r2SCAN+rVV10 run on monoclinic PtGeSe₄ [C2/m, monoclinic], at a temperature of 300 K finished: median mean free path of heat carriers = 65 nm, median v_g of heat-carrying phonons = 2.3 km s⁻¹, median phonon lifetime (heat-carrying modes) = 23 ps
r²SCAN run on triclinic Sc₄Ti₃O₁₂ [P1, triclinic] finished: band center of the strongest IR absorption = 381 1/cm, integrated intensity of the strongest infrared absorption band = 1983 km/mol, ΣI_IR = 26670 km/mol, maximum polar-mode LO frequency ω_LO = 805 1/cm
r²SCAN run on rhombohedral EuGa₂As₂O₇ [R32, rhombohedral] finished: mean Eu on-site force constant = 93 N/m, mean Ga on-site force constant = 388 N/m, mean As on-site force constant = 401 N/m, mean O on-site force constant = 240 N/m
r2SCAN+U run on MnIn2O4 [Fd-3m], at 600 K finished: median mean free path of heat carriers = 92 nm, median v_g of heat-carrying phonons = 2.9 km s⁻¹, median phonon lifetime (heat-carrying modes) = 23 ps